First-principles data

formula & system & theory & remark & result \\
\hline
α-cristobalite SiO$_{2}$(101) slab bearing 4.9 single silanols (≡Si-OH) per square nanometer of surface & band of the skeletal bend at C bonded to two C and Si (mixed with the C-C stretch of CH bonded to two C; antisymmetric Si-O stretch of O bonded to two Si; one mode per cell) at the reacting site after the step O-H* + SiPh(OMe)3 → O-SiPh(OMe)2* + MeOH, 1.6 nm² supercell & DFT-PBEsol & not checked against measurements; the product may have lower forms; rough, from few k-points & IR band intensity per simulation cell (sum over both field directions parallel to the surface) 54 km/mol \\
clean Si(001)-(2×1) surface & band of the bend of GeH bonded to three Si (2 modes per cell) at the reacting site after the step SiH4(g) → SiH3* + H* (at neighbouring atoms of two dimers in one row (bare Ge and bare Ge)), 2.4 nm² supercell & rev-vdW-DF2 & not checked against measurements; the product may have lower forms & infrared band strength per cell for out-of-plane polarisation 0.1 km/mol \\